Calculations on a Sb substitutional on Te (Sb_Te) in CuCo2Te4 in I4_1/amd, no. 141 (1 in 16) with DFT-r2SCAN yield an a-axis length of 7.564 Å, a c of 10.68 Å, a mean dopant-site bond length (CN = 4) of 2.562 Å and a volume change per atom of -0.303 %. Calculations on Ba2LaNbO6 in R-3 with DFT-r2SCAN yield an a-axis length of 6.155 Å and a c of 14.79 Å.